Simulation summary

Crystal & System & Functional & Remark & Mo 3d5/2 core-electron binding energy (CEBE) from E$_F$ on a scale anchored to one measured line [eV] & E$_B$(Mo 3d5/2) − E$_B$(substrate Mo 3d5/2) [eV] & Mo 3d5/2 XPS shift due to initial-state effects, measured from the substrate's own peak [eV] & ΔBE_final(Mo 3d5/2) vs. substrate peak [eV] \\
\hline
pristine molybdenum (110) substrate & surface Mo atom (bonded to 10 Mo, and to Cl of the adsorbate; level with the adsorbate-free surface's top heavy atom; one of 8 alike) beside the adsorbed product of the step MoCl3* → MoCl2* + Cl* (earlier: MoCl5 dissociates at its bond to Cl, then the fragment gives Cl to the face), coverage 0.89 per nm² & r2SCAN ΔSCF on r2SCAN+rVV10 geometries & its lab check passed, but had no case like this; the product may have lower forms & 227.75 & -0.15 & 0.00 & -0.15 \\